First-principles data

hexagonal SrAuSi (space group P-6m2), Li_Au defect, 1/8 substitution | DFT (PBEsol) | electronic density of states near the Fermi level (within about 0.4 eV) 0.564 states/eV per atom